{"formula": "a stack of amorphous ZrO2 between TiN(001) electrodes with 5.2 more O per nm²", "case": "interface 2", "xc": "r2SCAN", "remark": "one small model of the interface; the same calculation in HSE06 failed its lab check", "electron Schottky barrier height at the metal/oxide interface [eV]": 1.62}